FeCsAsF6 (No. 5)
functional: r2SCAN+U
electron mass (along b): 1.4 m_e
electron mass (normal to the ab plane): 1.9 m_e
electron mass (along a): 2.1 m_e

CoOs(NH3)6(SCN)6 (No. 2)
functional: r2SCAN+rVV10
nearest neighbours (N–H): 1.02 Å
nearest neighbours (C–N): 1.17 Å
nearest neighbours (C–S): 1.66 Å
nearest neighbours (Co–N): 1.95 Å
nearest neighbours (Os–S): 2.36 Å

C12H4Cl8CrN2 (No. 15)
functional: r2SCAN+rVV10
energy of formation: -0.15 eV per atom

Au2VTi5 (No. 115)
functional: r2SCAN meta-GGA
states at the Fermi level per eV per atom of its element (Ti 3d): 0.72
states at the Fermi level per eV per atom of its element (V 3d): 0.73
states at the Fermi level per eV per atom of its element (Au 5d): 0.082